Simulation summary

- Hf3La2O12Y2 [P-1, No. 2]: HSE06 formation energy -3.65 eV per atom
- N5Ti3 [P4/mmm, No. 123]: r2SCAN bulk modulus 203 GPa
- Be4Sb2SiTe3 [I-4m2]: r2SCAN net magnetic moment 0.00 μB per atom
- ordered Hf0.5Zr0.5 (10-17) surface [R-3m, No. 166]: r²SCAN+D4 work function 3.88 eV
- O8Pd3Sn [P2/m, No. 10]: r2SCAN computed band gap 0.95 eV
- BiInS2 [P63/mcm], gap: HSE06, wavelength: 193, period: 100, width: 30, height: 150: PBEsol, with independent particles film's refractive index n at 193 nm 1.65, film's extinction coefficient k at 193 nm 1.94
- LaMg2N2 [P-3m1, No. 164]: r2SCAN contrast of the reflectance between polarisations at 633 nm 6 points, mean ε2 of the transitions between bands from 800 to 2500 nm 0.6, mean absorption of a small sphere in water from 700 to 1350 nm 20.6 μm² per μm³, mean absorption of a small sphere in water from 400 to 700 nm 12.8 μm² per μm³
- NaBi3 [Pm-3m]: r²SCAN+rVV10 volume 29.5 Å³ per atom
- DyScSb2 [R-3m]: r²SCAN+rVV10 density 6.88 g/cm³, energy above competing phases 8 meV/atom, states at Fermi level 0.13 per eV per atom
- AlAu3 [Pm-3m, No. 221]: r2SCAN bulk modulus 152 GPa
- O6Pt3Y [Cmmm, No. 65]: PBEsol bulk modulus 214 GPa
- Cu3In [P63/mmc, No. 194]: LDA density 9.67 g/cm³, energy above competing phases 18 meV/atom, states at Fermi level 0.32 per eV per atom
- B2O7Si2 [C2, No. 5]: r²SCAN, static, by perturbation theory largest static d for like polarisations 0.96 pm/V, powder-averaged static d 0.66 pm/V
- AgInSeTe [I212121, No. 24]: r²SCAN+rVV10 bulk modulus 48 GPa
- CoGeO6Tb2 [P21/c, No. 14]: r²SCAN+rVV10 density 8.22 g/cm³, energy above competing phases -1 meV/atom
- mercury telluride (HgTe) [P-3m1, No. 164]: r²SCAN+rVV10 density 8.05 g/cm³, energy above competing phases 97 meV/atom, cohesive energy 1.69 eV/atom, states at Fermi level 0.03 per eV per atom [measured: HgTe (F-43m): cohesive energy 1.6 eV per atom (298 K); HgTe (zincblende, F-43m): density 8.076 g/cm³ (300 K)]
- Al3As3SeZn [Pmn21, No. 31]: HSEsol computed least direct gap 2.35 eV, computed band gap with spin-orbit coupling 2.24 eV, density 4.15 g/cm³, energy above competing phases 36 meV/atom
- Al6MgSc [Fm-3m, No. 225]: r2SCAN net magnetic moment 0.00 μB per atom
- CuLiO2 [R-3m, No. 166]: r²SCAN+U+rVV10 bulk modulus 138 GPa
- Al2Au2Ba2O5Sr [P1, No. 1]: G0W0 with spin-orbit coupling computed band gap 0.63 eV
- Li2LuYFe2H12 [F-43m]: r2SCAN net magnetic moment 0.00 μB per atom
- 1T-germanium ditelluride: r²SCAN+D4 spin polarisation of the current, negative for the minority spin 0.00 %, root-mean-square Fermi velocity 6.12 10⁵ m/s, plasma frequency along a 4.97 eV, plasma frequency along b 4.97 eV, plasma frequency along c 3.56 eV, lowest plasma frequency of any direction 3.56 eV
- Cs2GePb [I41cd, No. 110]: r²SCAN+rVV10 shear modulus 7 GPa, Young's modulus 19 GPa
- BeNiP [F-43m, No. 216]: r2SCAN shear modulus 21 GPa, Young's modulus 61 GPa